When a (001) slab of cotunnite PbCl$_2$ (10.0 Å slab) is calculated with LDA, the ionisation energy is 7.05 eV. We ran r²SCAN on a (10$\bar{1}$0) slab of NiGaF$_6$ in R$\bar{3}$, rhombohedral (5.6 Å slab) and found that its ionisation energy is 9.69 eV.